bismuth oxyselenide (Bi2O2Se) (I4/mmm, no. 139), -3% [001] uniaxial strain; PBE+D3(BJ); strain energy E_s 5.922 meV per atom; uniaxial stress σ (positive in tension) -3.395 GPa
CdZrCSe (P3m1), -2% uniaxial strain along [0001]; PBE+D2; strain energy E_s 2.179 meV per atom; uniaxial stress σ (positive in tension) -1.588 GPa
ZnSiN2 (P3m1), +0.8% uniaxial strain along [1-100]; PET-OMAD-S (machine-learned potential); strain energy E_s 0.499 meV per atom; uniaxial stress σ (positive in tension) 2.048 GPa
Ba2LaTaO6 (R-3), +3% biaxial strain in the (0001) plane; PBEsol; strain energy E_s 19.95 meV per atom; average in-plane stress (tensile positive) 6.699 GPa
Fe3AlO6 (R3), +1.6% uniaxial strain along [0001], other dimensions held; rigid-ion Morse (force field); strain energy E_s 2.734 meV per atom; uniaxial stress σ (positive in tension) 5.902 GPa
In3GaN4 (P3m1), +1.2% biaxial strain in the (10-10) plane; PBEsol; strain energy E_s 3.070 meV per atom; average in-plane stress (tensile positive) 2.949 GPa
AlAs2Ga (C222, no. 21), (010) biaxial strain, ε = -1.5%; PBE; strain energy E_s 3.746 meV per atom; average in-plane stress (tensile positive) -1.678 GPa
tetragonal TBCCO-2201, (100) biaxial strain, ε = +1.5%; PBE; strain energy E_s 2.623 meV per atom; average in-plane stress (tensile positive) 1.867 GPa
Al2Ge2Te5 (P-3m1, no. 164), (0001) biaxial strain, ε = -2.4%; rev-vdW-DF2; strain energy E_s 9.939 meV per atom; average in-plane stress (tensile positive) -2.481 GPa
CuGeIn2O6 (P-6m2, no. 187), (0001) biaxial strain, ε = +1.2%; CHGNet 0.3.0 (machine-learned potential); strain energy E_s 1.953 meV per atom; average in-plane stress (tensile positive) 2.095 GPa
MgO5Zn4 (I-4m2, no. 119), -1.5% [001] uniaxial strain; SevenNet-0 (machine-learned potential); strain energy E_s 0.415 meV per atom; uniaxial stress σ (positive in tension) -0.695 GPa
Al2BiLaO6 (I-42m, no. 121), uniaxial ε_[001] = -1.5%, ε_⊥ = 0; r2SCAN; strain energy E_s 2.936 meV per atom; uniaxial stress σ (positive in tension) -5.441 GPa
Ba2O6SnTi (P4/mmm, no. 123), (001) biaxial strain, ε = -0.5%; PET-OMat-S (machine-learned potential); strain energy E_s 0.614 meV per atom; average in-plane stress (tensile positive) -1.427 GPa
GeN8Si5 (Pm, no. 6), (100) biaxial strain, ε = -1.6%; SevenNet-l3i5 (machine-learned potential); strain energy E_s 7.537 meV per atom; average in-plane stress (tensile positive) -6.973 GPa
Cu3Ni (R-3m, no. 166), (0001) biaxial strain, ε = +2%; CHGNet 0.3.0 (machine-learned potential); strain energy E_s 7.171 meV per atom; average in-plane stress (tensile positive) 4.691 GPa
Ge3Sn (R3m, no. 160), applied [0001]–[1-100] shear of +3%; GFN1-xTB (tight binding); strain energy E_s 1.881 meV per atom; σ_shear 0.729 GPa